DFT results

orthorhombic GeSe, vanadium-for-Ge substitution
functional: DD-RSH-CAM
d_min(V–Se), q = 0: 2.60 Å
distance of the V atom from the lattice site, charge 0: 0.75 Å